First-principles data

formula  symmetry  system  theory  remark  result
monoclinic HfO2  P21/c  N on O's site next to Sr on Hf's site, charge +2, spin 1/2, on the O site with 3 Hf at a mean 2.08 Å, about C1 symmetry, nucleus: O with 4 Hf at 2.09 to 2.28 Å, 2.43 Å from the atom with the most spin  hybrid DFT (HSE06)  -  p-projected spin magnetization within the atom's PAW sphere 0.015 electrons
α-cristobalite SiO2(101) with a single-silanol density of 4.9 nm⁻²  -  reaction O-H* + NbF5 → O-NbF4* + HF (first ligand exchange), 1.63 nm² supercell  RPBE//r2SCAN+rVV10  r2SCAN+rVV10 missed its lab check on barriers; the path ends above the lowest product, and the step's own rise may be far lower  effective barrier with desorption included (largest climb from any state to a later one along the reaction path) 0.83 eV
Cu  Fm-3m  Cd migration by the vacancy mechanism, on Cu's site, paired with a vacancy of Cu  DFT (r2SCAN)  this method missed its lab check on differences between solutes  activation energy of diffusion with equilibrium vacancies 1.71 eV; diffusion activation energy at constant vacancy concentration 0.55 eV
IGZO (InGaZnO4)  No. 10  point defect Rh_Ga, Ga and Zn ordered in rows, charge -1, spin 1/2, about Cs symmetry, nucleus: O with 2 Ga at 1.87 to 2.15 Å and 2 Zn at 1.99 Å, 3.67 Å from the atom with the most spin  hybrid DFT (HSE06)  -  ¹⁷O HFC principal value A_ii (lowest in magnitude) -7.22 MHz; ¹⁷O A-tensor eigenvalue of intermediate magnitude -7.25 MHz; ¹⁷O principal hyperfine coupling constant (largest in magnitude) -10.6 MHz; core spin-polarisation contribution to A_iso(¹⁷O) 0.66 MHz
clean (10-10)-oriented GaN surface  -  surface Ga atom (bonded to 3 N, and to W of the adsorbate; level with the adsorbate-free surface's top heavy atom) beside intact adsorbed W(CO)6, adsorbed at an areal density of 1.01/nm²  PBEsol ΔSCF on r2SCAN+rVV10 geometries  its lab check passed, but had no case like this; at best metastable, as a reacted form is lower  Ga 2p3/2 relative binding energy (substrate line set to zero) 0.91 eV
germanium (Ge)  No. 227  substitutional C on the Ge site at the Lomer dislocation core, Burgers vector 1/2⟨110⟩, line along ⟨110⟩, glide plane (001), core structure: 5/7 ring, one defect per 16.1 Å of line  HSE06 on r2SCAN geometries  the same calculation in r2SCAN missed its lab check in Si; an electronic state is unsure; the crystal between the cell's cores is strongly sheared  segregation energy to the dislocation with E_F at VBM + 0.05 eV, sign chosen so that positive means attraction 1.65 eV; segregation energy to the dislocation with E_F at VBM + 0.14 eV, sign chosen so that positive means attraction 1.65 eV
Co at the Ir(111)/bilayer graphene coincidence interface  -  most stable site, solute coverage 1 atom/0.83 nm², coincidence of 13:16 surface cells, twist angle 13.9°, in-plane strain in graphene of -0.5% and -0.5%  r2SCAN+rVV10  an idealized interface, with no sites tried inside the graphene  nearest Ir neighbor distance of the Co solute 2.63 Å; Co solute charge from Bader analysis 0.65 e; Hirshfeld-projected local moment on the Co impurity atom 2.01 μ_B; site volume of the Co solute from Voronoi tessellation 13.6 Å^3
loss of one O atom from adsorbed HCOOH to the Ir(111) surface, leaving CHOH* and O*, at a CO precoverage of 7.8 per nm²  -  surface cell area 1.03 nm²  RPBE//rev-vdW-DF2  the barrier may be too high, as the path starts above the reactants' lowest state; the layer rearranges into a higher form than its reference, and a lower one may exist; the reactant is unbound in this method, so this means little  barrier height from the adsorbed reactant to the transition state 1.72 eV